Computed values

crystal, case, functional, remark, net spin on the atom (in its Voronoi cell) [electrons]
diamond cubic Si, "carbon–oxygen complex (C_i–O_i), charge +1, spin 1/2, about Cs symmetry, nucleus: Si with 4 Si at 2.32 to 2.36 Å, 3.38 Å from the atom with the most spin, mean of 2 alike", r2SCAN on HSE06 geometries, sensitive to the k-mesh, 0.040